First-principles data

Q: What does DFT-r2SCAN give for the N_O–Sc_Hf complex in ferroelectric orthorhombic HfO2 (ground-state configuration in each charge state) (remark: the supercell may bias an open shell's anisotropy; not checked against measurements)?
A: The slope of the formation energy with tensile biaxial strain in the (001) plane (charge +1, Fermi level at the valence band top) is -25 meV/% and the slope of the formation energy with tensile strain under uniaxial stress along [100] (charge +1, Fermi level at the valence band top) is 28 meV/%.